NbS (P3m1), substitutional boron on the sulfur site (BS), 1 out of 18
functional: PET-MAD-S 1.6 (machine-learned potential)
substitutional energy: 0.9 eV

Al6Zn2Ag3 (R-3m), substitutional tin on the aluminum site (SnAl) (next to 9 Al and 3 Zn), 1 out of 24
functional: DFT (PBEsol)
substitutional energy: 0.6 eV

MoReS3Te (Pm), Sb substituting for Mo (3-fold site), 1 in 4
functional: DFT (r2SCAN)
remark: doubtful: it includes the strain energy of another functional's geometry
substitutional energy: 3.5 eV

Sn4AgPd (P4/mmm), substitutional lead on the tin site (PbSn), 1 out of 16
functional: DFT (r2SCAN)
substitutional energy: 0.1 eV

Hf2PtNiSi2 (R3m), Ag substituting for Pt, 1 in 4
functional: DFT-LDA
remark: doubtful: it includes the strain energy of another functional's geometry
substitutional energy: 3.1 eV

delta-Al3Ni2 (P-3m1), Mn substituting for Al (6-fold site), 1 in 18
functional: DFT (r2SCAN)
substitutional energy: 1.2 eV

Sn3ZnZr5 (P63/mcm), substitutional gallium on the zinc site (GaZn), 1 out of 4
functional: DFT (PBEsol)
substitutional energy: -0.8 eV

CuIr2La2 (C2/m), substitutional hafnium on the lanthanum site (HfLa), 1 out of 12
functional: PET-MAD-S 1.6 (machine-learned potential)
substitutional energy: 0.3 eV

AlScLu2O6 (R3), substitutional zirconium on the scandium site (ZrSc), 1 out of 4
functional: r2SCAN+rVV10
substitutional energy: 1.8 eV

PdGeSe3 (C2/m), substitutional aluminum on the germanium site (AlGe), 1 out of 6
functional: DFT (r2SCAN)
remark: doubtful: it includes the strain energy of another functional's geometry
substitutional energy: -0.8 eV

Al3AsSb2 (Pm), substitutional zinc on the aluminum site (ZnAl) (site 4 of 6), 1 out of 12
functional: DFT (r2SCAN)
substitutional energy: 0.8 eV

GaZn2LiS4 (I-42m), substitutional aluminum on the zinc site (AlZn), 1 out of 8
functional: hybrid DFT (HSE06)
remark: doubtful: it includes the strain energy of another functional's geometry
substitutional energy: 1.5 eV

zinc-blende Si0.5Ge0.5, substitutional copper on the silicon site (CuSi), 1 out of 27
functional: r2SCAN+rVV10
remark: doubtful
substitutional energy: 1.6 eV

WZnAl2 (I4/mmm), Ge substituting for Al, 1 in 18
functional: DFT (PBEsol)
substitutional energy: 0.6 eV

AlMnSi (P4/nmm), substitutional indium on the aluminum site (InAl), 1 out of 8
functional: DFT (r2SCAN)
substitutional energy: 1.1 eV

CuSrO2 (Cmcm), substitutional hafnium on the copper site (HfCu), 1 out of 8
functional: DFT (PBEsol)
substitutional energy: -4.8 eV

PtTi3C2 (P63/mmc), substitutional nitrogen on the carbon site (NC), 1 out of 16
functional: TM
remark: doubtful: it includes the strain energy of another functional's geometry
substitutional energy: -2.0 eV

Ga4NPAs2 (Amm2), substitutional tellurium on the arsenic site (TeAs), 1 out of 8
functional: DFT-LDA
remark: doubtful: it includes the strain energy of another functional's geometry
substitutional energy: 0.2 eV

NiPdGe (P4/nmm), substitutional silicon on the germanium site (SiGe), 1 out of 8
functional: r2SCAN+SOC
remark: doubtful: it includes the strain energy of another functional's geometry
substitutional energy: -0.6 eV

rock-salt MgSe (Fm-3m), Au substituting for Mg, 1 in 16
functional: SOGGA
substitutional energy: 3.7 eV

TaHf3Sc4N8 (R-3m), substitutional zirconium on the hafnium site (ZrHf), 1 out of 6
functional: DFT (PBEsol)
substitutional energy: 0.0 eV

Hf2ZrC2N (P3m1), Nb substituting for Hf (next to 3 C and 3 N), 1 in 8
functional: DFT-LDA
remark: doubtful: it includes the strain energy of another functional's geometry
substitutional energy: 1.2 eV

LiCaGaN2 (P21/c), As substituting for N (site 2 of 2), 1 in 16
functional: optB86b-vdW
remark: doubtful: it includes the strain energy of another functional's geometry
substitutional energy: 2.4 eV

PtSnS2Te2 (P3m1), substitutional arsenic on the sulfur site (AsS) (site 1 of 2), 1 out of 8
functional: rVV10
substitutional energy: 0.8 eV